Computed values

compound & symmetry & case & theory & remark & highest optical phonon frequency at Γ [cm^-1] \\
\hline
Mg₂NbPd₃ & P4/mmm & +1% biaxial strain in the (100) plane & PBEsol & without LO-TO splitting & 283 \\